Computed values

| compound | system | method | remark | result |
|---|---|---|---|---|
| wet-etch reaction in which aqueous OH⁻ breaks the Si-Si bond of silicon modeled as a Si(SiH3)3-SiH3 cluster | 1 M etchant, +3 explicit H2O, direct reaction, no adduct formed | r2SCAN-D4/SMD//B3LYP-D4 | this method missed its lab check; the change with temperature is unreliable | log10 of the Eyring rate constant per bond (s⁻¹) at 80 °C and 1 M etchant 1.1 |
| Ga2O3 in the amorphous state | O atom (bonded to 3 Ga; 3.22 Å from the defect) at an O vacancy (charge +2; the missing O was bonded to 3 Ga; nearest metals Ga at 1.9 Å, Ga at 2.0 Å, Ga at 2.1 Å, Ga at 2.7 Å and Ga at 2.9 Å) | r2SCAN | not checked against measurements; a learned potential made the glass; without the cell's charged background, about 0.2 eV higher per unit of positive charge; with the core hole its sign may differ | initial-state O 1s core-level binding energy shift relative to the O average in the defect-free film 0.05 eV; initial-state chemical shift of the O 1s XPS binding energy from the same atom's defect-free value 0.06 eV |
| the gas-phase abstraction Ir(EtCp)(chd) + OH → Ir(cyclo[CH2CHCHCHCHCH])(EtCp) + H2O | chd: 1,3-cyclohexadiene | transition-state theory with Eckart tunneling on ωB97M-V//ωB97X-D3(BJ) | not checked against measurements; part of the path wasn't followed, so the barrier may be higher; overstated, as the saddle lies below the reactants | log10 k at 100 °C (high-pressure limit, k in cm³ molecule⁻¹ s⁻¹) -9.8; log10 k at 200 °C (high-pressure limit, k in cm³ molecule⁻¹ s⁻¹) -10.4; log10 k at 300 °C (high-pressure limit, k in cm³ molecule⁻¹ s⁻¹) -10.8; log10 k at 400 °C (high-pressure limit, k in cm³ molecule⁻¹ s⁻¹) -11.1 |
| amorphous Ta2O5 with 4.7×10¹⁴ OH/cm² | reaction C2H5O* → C2H4 + O* + H* at a full inhibitor layer of ethanol (bound by EtOH + OH* → C2H5O* + H2O; 4.7 per nm²), 1.27 nm² periodic slab model | ωB97M-V//r2SCAN+rVV10 | r2SCAN+rVV10 missed its lab check on layers' densities and losses; one patch of a glass that a learned potential made; the slab has a lower form | energy barrier to reaction 2.34 eV; E_rxn, adsorbed final state 1.41 eV; reaction energy ΔE, products fully separated 1.78 eV; energy of desorption of the volatile product 0.37 eV |
| non-crystalline In–Ga–Zn oxide with [In]:[Ga]:[Zn] = 1:1:2 | O atom (bonded to 1 Ga and 3 Zn at 1.91 to 2.03 Å), pristine structure from quench run 1 | HSE06 on r2SCAN geometries | such values missed their lab check; a learned potential made the glass; the sign means little, as η is near 1 | ¹⁷O quadrupolar coupling constant C_Q 3.79 MHz |
| bare W(110) | inhibitor layer of 1,3-dimethylimidazol-2-ylidene (bound by IMe → C5H7N2* + ½ H2), 1.48 nm² cell | optB88-vdW//r2SCAN+rVV10 | r2SCAN+rVV10 missed its lab check on layers' densities and losses; the full layer is bonded otherwise than a lone molecule | incremental reaction energy per molecule from 2.7 to 3.4 molecules per nm² -2.15 eV; incremental reaction energy per molecule from 3.4 to 4 molecules per nm² -1.16 eV |
| wurtzite Ga0.75Sc0.25N with Y on 16.7% of the cation sites | stress-free, one quasi-random Ga28Sc12Y8N48 cell, uniform polarization reversal through the layered hexagonal structure | HSE06 on r2SCAN+rVV10 geometries | - | calculated band gap Eg (at the transition state) 2.42 eV |
| polar orthorhombic (Pca21) HfO2 with La on 6.25% of the cation sites, Al on 6.25% of the cation sites and compensating vacancies on 3.12% of the O sites | stress-free, one quasi-random Hf28La2Al2O62 cell | LDA | not checked against measurements; the polar phase is strongly distorted | cell parameter a 5.188 Å; unit-cell parameter b 4.998 Å; c-axis lattice parameter 5.037 Å |
| vapor-phase elimination of atomic Br from BrCN to give CN | parent molecule: cyanogen bromide | CCSD(T)//ωB97X-D3(BJ) | not checked against measurements | 0 K bond dissociation energy 3.71 eV |
| gas-phase ligand exchange Ru(Me-amd)2(CO)2 + Al(CH3)3 → Ru(Me-amd)(CH3)(CO)2 + Al(Me-amd)(CH3)2 | Me-amd: N,N'-dimethylacetamidinate | PW6B95-D3(BJ)//ωB97X-D3(BJ) (ωB97X-V for some structures) | not checked against measurements | molar reaction enthalpy ΔrH at T = 298 K -68.3 kJ/mol |
| 3C-silicon carbide | substitutional Cu on the C site | HSE06 | a further charge may be stable; this method missed its lab check | most positive stable charge state 3 e |
| amorphous SiCN:H with a hydrogen content of 21 at.% (simulation cell Si46N32C26H28) | reaction Si-N + H2O → Si-OH + H-N of one molecule with one Si-N bond, at one 1.79 Å bond picked for a low transition state and for a low product, with the attacked Si bonded to 1 H and 3 N, and the leaving N to 3 Si at angles of 89° and 120° to the bond | transition-state theory on r2SCAN+rVV10 | not checked against measurements; the glass is a bond-switching model; this glass's gap and easiest reactions may be those of defects; may be several orders of magnitude too high; the highest of 2 saddles; no tunnelling or back reaction | log10 of the first-order rate constant in s⁻¹ at 25 °C for a molecule adjacent to the bond -5.6; log10 per-bond rate (s⁻¹, equilibrated with 1 bar of gas, 25 °C) -5.6 |